DFT results

crystal & case & method & remark & long-range migration enthalpy E$_m$ from the ground-state site, q = +1 [eV] \\
\hline
hydrogen interstitial defect in a-Sn-Zn-O, Sn/Zn = 1/2 & simulation cell of 154 atoms, sample ID 6 & HSE06 & a learned potential made the glass; the activation energy is too high, to judge by measurements on In-Ga-Zn oxides & 1.32 \\